DFT results

formula & space group & theory & result \\
\hline
CdSe₃Zn₂ & Cc, monoclinic & derived from AMSET without the carriers' screening of phonons (r2SCAN's bands fitted to HSE06's, with spin-orbit coupling), and from the phonons' Boltzmann equation (r2SCAN+rVV10) & figure of merit zT at 900 K and optimal electron doping, with κl scaled from its 300 K value 0.227 \\
KTe₂Y & R-3m, rhombohedral & r2SCAN+rVV10 & volume 35 Å³ per atom \\
Al₁₃Fe₂ & P-1, triclinic & Meep, on r2SCAN & wire-grid polarisation extinction ratio for 193 nm light 8.5 dB; TM transmittance of the wire-grid polarizer at 193 nm 28 % \\
B₂CoTa & Pnma, orthorhombic & DFT-PBEsol & volume 9 Å³ per atom \\